Calculated properties

- second transition state in the aqueous cleavage of the Si-Si bond of Si(BH3⁻)(SiH3)(OH)-SiH3 (a cluster model of silicon with boron) by water, 3 further explicit waters, in pure water, direct path with no adduct; at this point: 2 H transfers: B3LYP-D4/C-PCM Si-Si distance (bond to the leaving group) 4.355 Å, magnitude of the imaginary frequency 670 cm-1
- the second transition state in the aqueous cleavage of the Si-Si bond of SiH2(OH)-Si(SiH3)(GeH3)2 (a cluster model of SiGe) by water, 3 further explicit waters, in pure water, direct path with no adduct; at this point: H transfer: B3LYP-D4/C-PCM Si-Si distance (bond to the leaving group) 4.816 Å, magnitude of the imaginary frequency 780 cm-1
- the second transition state in the aqueous cleavage of the Si-Si bond of SiH(OH)-SiH2 in the ring SiH(OH)(SiH2)3 (a cluster model of amorphous silicon) by F⁻, 3 further explicit waters, etchant at 1 mol/L, associative path; at this point: Si-Si breaks: B3LYP-D4/C-PCM Si-Si distance (bond to the leaving group) 2.689 Å, magnitude of the imaginary frequency 91 cm-1
- the first intermediate in the aqueous cleavage of the Si-Si bond of Si(OH)-Si across the dimer of a nine-atom cage cut from Si(100) and capped with H (a cluster model of silicon) by F⁻, 3 further explicit waters, etchant at 1 mol/L, associative path; at this point: adduct: B3LYP-D4/C-PCM Si-Si distance (bond to the leaving group) 2.387 Å, Si-F distance (new bond) 1.842 Å, angle between the new bond and the bond to the leaving group 87 degrees
- third intermediate in the aqueous cleavage of the Si-Si bond of SiF-Si under the dimer of a nine-atom cage cut from Si(100) and capped with H (a cluster model of silicon) by HF2⁻, 3 further explicit waters, etchant at 1 mol/L, associative path; at this point: with the bond broken and a new group on the center: B3LYP-D4/C-PCM Si-Si distance (bond to the leaving group) 6.631 Å
- intermediate in the aqueous oxidation of the Si-Si bond of Si(GeH3)2(OH)-SiH3 (a cluster model of SiGe) by peracetic acid, 3 further explicit waters, etchant at 1 mol/L, multistep oxidation; at this point: adduct: B3LYP-D4/C-PCM Si-Si distance (bond to the leaving group) 2.356 Å
- third transition state in the aqueous cleavage of the Si-Si bond of Si(SiH3)2(OH)-SiH3 (a cluster model of silicon) by HF2⁻, 1 further explicit water, etchant at 1 mol/L, associative path; at this point: H transfer: B3LYP-D4/C-PCM Si-Si distance (bond to the leaving group) 4.023 Å, magnitude of the imaginary frequency 294 cm-1
- the intermediate in the aqueous oxidation of the Si-Si bond of SiH(SiH3)2-SiH3 (a cluster model of silicon) by H2O2 with NH3, 3 further explicit waters, etchant at 1 mol/L, its parts already together, multistep oxidation; at this point: with the bond whole: B3LYP-D4/C-PCM Si-Si distance (bond to the leaving group) 2.367 Å
- third transition state in the aqueous cleavage of the Si-Si bond of Si(SiH3)2(OH)-SiH3 (a cluster model of silicon) by water, 4 further explicit waters, in pure water, associative path; at this point: Si-Si breaks and H transfer: B3LYP-D4/C-PCM Si-Si distance (bond to the leaving group) 2.818 Å, magnitude of the imaginary frequency 568 cm-1
- first intermediate in the aqueous cleavage of the Si-Si bond of Si(SiH3)F2-SiH3 (a cluster model of silicon) by water (helped by F⁻), 3 further explicit waters, etchant at 1 mol/L, associative path; at this point: adduct: B3LYP-D4/C-PCM Si-Si distance (bond to the leaving group) 2.355 Å, Si-O distance (new bond) 1.711 Å, angle between the new bond and the bond to the leaving group 118 degrees
- second transition state in the aqueous oxidation of the Si-Si bond of SiH(OH)-Si on an edge of a ten-atom cage cut from silicon and capped with H, as on a (100) face (a cluster model of silicon) by HO2⁻, 3 further explicit waters, etchant at 1 mol/L, multistep oxidation; at this point: Si-O forms, Si-Si breaks, O-O breaks and H transfer: B3LYP-D4/C-PCM Si-Si distance (bond to the leaving group) 2.520 Å, magnitude of the imaginary frequency 251 cm-1
- the second transition state in the aqueous oxidation of the Si-Si bond of Si(OH)2F-SiH3 (a cluster model of silicon) by peracetic acid, 3 further explicit waters, etchant at 1 mol/L, multistep oxidation; at this point: Si-O forms, Si-Si breaks, O-O breaks and H transfer: B3LYP-D4/C-PCM Si-Si distance (bond to the leaving group) 2.428 Å, magnitude of the imaginary frequency 448 cm-1